Computed values

- Ti at the Σ3 (111)[1-10] symmetric tilt grain boundary of bcc W, substitutional at the most open W site, one solute per 0.70 nm²: r²SCAN (remark: this method missed its lab check) energy of the segregated solute minus that of the solute on a substitutional site in bulk W 0.07 eV